At the DFT (r2SCAN) level, SrPd3Sb (space group Imma) shows an unscreened plasma energy of the conduction electrons of 3.44 eV, a minimum unscreened plasma energy over polarizations of 2.98 eV, a −ε$_{1}$/ε$_{2}$ at 633 nm of 0.08, a solar absorptance α$_{s}$ (opaque) of 47 %, a fraction of daylight transmitted by a 10-nm-thick film of 31 % and a width of the hyperbolic region of 0.00 eV.